First-principles data

## monoclinic Sc₄YS₄ (C2/m)
DFT (r2SCAN) results
ωp: 2.98 eV
rms Fermi velocity ⟨v_F²⟩^(1/2): 3.52 ×10⁵ m/s
ρ0 × λ: 21.3 ×10⁻¹⁶ Ω m²
minimum plasma frequency: 2.57 eV
max. plasma freq.: 3.45 eV
ρ0λ along the best axis: 18.1 ×10⁻¹⁶ Ω m²

## tetragonal ZrScGe (P4/nmm)
DFT (r2SCAN) results
ωp: 3.02 eV
rms Fermi velocity ⟨v_F²⟩^(1/2): 3.57 ×10⁵ m/s
ρ0 × λ: 20.6 ×10⁻¹⁶ Ω m²
minimum plasma frequency: 1.90 eV
max. plasma freq.: 3.45 eV
ρ0λ along the best axis: 16.5 ×10⁻¹⁶ Ω m²

## HfPd6Sb (P4/mmm)
DFT (r2SCAN) results
ωp: 3.43 eV
rms Fermi velocity ⟨v_F²⟩^(1/2): 3.88 ×10⁵ m/s
ρ0 × λ: 18.1 ×10⁻¹⁶ Ω m²
minimum plasma frequency: 2.63 eV
max. plasma freq.: 3.77 eV
ρ0λ along the best axis: 15.4 ×10⁻¹⁶ Ω m²

## cubic ZnCuPtTa (F-43m)
DFT (r2SCAN) results
ωp: 2.03 eV
rms Fermi velocity ⟨v_F²⟩^(1/2): 2.83 ×10⁵ m/s
ρ0 × λ: 37.0 ×10⁻¹⁶ Ω m²